Compound & Theory & Remark & Result \\
\hline
an O vacancy in amorphous Ga-Zn oxide (Ga:Zn = 1:5) & r²SCAN + transition-state theory & a learned potential made the glass; not checked against measurements & standard deviation over samples of the activation energy of the defect's diffusivity (charge +2, 100 to 400 °C) 0.17 eV \\
interstitial hydrogen in amorphous indium tungsten oxide (In:W = 5:1) & DD-PBE0 + transition-state theory with r²SCAN prefactors & a learned potential made the glass; the activation energy is too high, to judge by measurements on In-Ga-Zn oxides & standard deviation over samples of the activation energy of the defect's diffusivity (charge +1, 100 to 400 °C) 0.23 eV \\
interstitial hydrogen in amorphous indium tin oxide (In:Sn = 5:1) & HSE06 (relaxed in HSE06) + transition-state theory with r²SCAN prefactors & a learned potential made the glass; the activation energy is too high, to judge by measurements on In-Ga-Zn oxides & standard deviation over samples of the activation energy of the defect's diffusivity (charge +1, 100 to 400 °C) 0.11 eV \\